Calculated properties

According to r²SCAN with HSE06 band edges, Se on the Zn site in Zn4CdSe5 (I-4m2) (reduced coordinates (0, 0, 0.2), position 4e) (remark: further charges may be stable) has a (+2/+1) double donor level above the valence band of 0.20 eV, a (+2/+1) double donor level below the conduction band of 1.91 eV, a (+1/0) donor level above the valence band of 0.61 eV, a (+1/0) donor level below the conduction band of 1.50 eV, a (0/-2) transition level above the valence band of 1.82 eV and a (0/-2) transition level below the conduction band of 0.30 eV. At the r²SCAN level, a neutral vanadium vacancy in V4P3 (Cmcm) (at (0, 0.34, 0.53), Wyckoff 8f, μ_V at the V-rich limit) shows an unrelaxed defect formation energy of 2.12 eV and a variation of the total magnetic moment of 1.8 μB. At the HSE level, AlInAg2Se4(101) surface (I-4) (terminated by Ag over Se and Ag, from the bulk band edges) shows an ionization energy of 6.07 eV. At the r²SCAN level, orthorhombic PtSi(011) surface (terminated by Si over Pt) shows a change in distance of the outermost Si atoms from the slab midplane on relaxation of -0.09 Å. According to DD-RSH-CAM, an O vacancy in BaZn2As2O8 (P21/c) (reduced coordinates (0.44, 0.64, 0.62), position 4e) (remark: further charges may be stable) has a (+2/0) transition level above the valence band of 3.95 eV and a (+2/0) transition level below the conduction band of 3.90 eV. According to r²SCAN, Cr4AlNiS8(110) surface (F-43m) (terminated by S (out of CrS2) over CrS (out of CrS2), NiAlCr2S4 and CrS2) has a surface energy of 0.93 J m-2. At the r²SCAN+rVV10 level, a random solid solution of HgMgS (10.9% Hg) (F-43m) shows a ⟨dNN(Hg–S)⟩ of 2.55 Å and a ⟨dNN(Mg–S)⟩ of 2.44 Å. According to r²SCAN with HSE06 band edges, Mn on Y's site in cubic Y2O3 (Ia-3) (site 8a at 0 0 0) has a N_unpaired (q = +1) of 3, a N_unpaired (q = 0) of 4 and a N_unpaired (q = -1) of 5. According to HSE, a vacancy–vacancy defect pair (V_Zn–V_Zn) in wurtzite ZnO has a metastable (-2/-3) triple acceptor level above the valence band of 1.57 eV and a metastable (-2/-3) triple acceptor level below the conduction band of 0.96 eV. According to r²SCAN with HSE06 band edges, a substitutional F impurity at the O site in cerussite (PbCO3) (Pnma) (Wyckoff position 8d at (0.09, 0.04, 0.82), chemical potential limit that minimizes the defect formation energy) has a midgap formation energy of 1.12 eV. At the r²SCAN+rVV10 with HSE06 band edges level, PrErH2Cl4 (P-6m2) shows an n-type pinning energy below the conduction band minimum of 0.31 eV. At the HSE level, a substitutional N impurity at the O site in NdI3O9 (P21/c) (reduced coordinates (0.36, 0.09, 0.95), position 4e) (remark: further charges may be stable; 4f levels left out) shows a (+3/+1) transition level above the valence band of 1.74 eV, a (+3/+1) transition level below the conduction band of 3.16 eV, a (+1/0) donor level above the valence band of 1.90 eV, a (+1/0) donor level below the conduction band of 3.01 eV, a (0/-1) acceptor level above the valence band of 2.03 eV and a (0/-1) acceptor level below the conduction band of 2.88 eV. At the HSE level, Na in an interstitial position in B-Ta2O5 (remark: further charges may be stable) shows a (+1/0) donor level above the valence band of 4.67 eV and a (+1/0) donor level below the conduction band of 0.03 eV. At the r²SCAN level, lacunar spinel V4GaSe8 (F-43m) shows a closest Ga–Se contact distance of 2.41 Å and a closest V–Se contact distance of 2.43 Å. At the HSE level, CuLi2O2(101) surface (Immm) (terminated by half a layer of Cu over Li, from the bulk band edges) shows a conduction band minimum below the vacuum level of 2.54 eV. At the r²SCAN with HSE06 band edges level, a Si interstitial in Ba2Si (Pnma) (in the growth environment that most promotes this defect) (remark: further charges may be stable) shows a midgap formation energy of 1.24 eV.